First-principles data

Task: estimate the WC result for the (11-20) SnHgCO surface [R3m] (14.5 Å film).
Answer: electron affinity (EA) 4.76 eV